First-principles data

1. Zn₅Te₂SSe₂ [P1, No. 1], P1 order with 50% unlike pairs: PET-OMAD-S (machine-learned potential) formation enthalpy -0.6 eV/atom
2. SnTaMoS₆ [P3m1, No. 156]: M06-SX computed VBM–CBM gap 0.0 eV
3. Co2Ni3 [Immm]: GGA-PBEsol density ρ 9.414 g/cm^3, mean nearest-neighbour distance 2.427 Å, unit-cell parameter a 2.434 Å, unit-cell edge length b 3.498 Å, lattice parameter c 12.18 Å, mean Co-site bond distance (CN = 12) 2.447 Å [experimental value: Co0.4Ni0.6 (alloy, Fm-3m): density = 9 g/cm³ (film, electrodeposited)]
4. MnPd [P4/mmm, No. 123], at 3 GPa: WC (remark: not the ground state) total magnetic moment per atom 2.2 μ_B/atom
5. C₄H₅ClN₂O₄ [P2₁/c, No. 14], at 1.5 GPa: rVV10 (remark: doubtful) hole eff. mass (directional harmonic avg.) 8.327 mₑ
6. ordered Sn₀.₂₅Si₀.₇₅O₂ [C2, No. 5], +4.5% biaxial strain in the (001) plane: GGA-PBEsol electron effective mass 0.82 mₑ
7. La₂Pd₄Pt₂Al [C2/m, No. 12]: CHGNet 0.3.0 (machine-learned potential) volume per atom 19 Å³/atom
8. La2Y3PdPt [P-1], -0.75% biaxial strain in the (001) plane: r²SCAN volume per atom 28 Å³/atom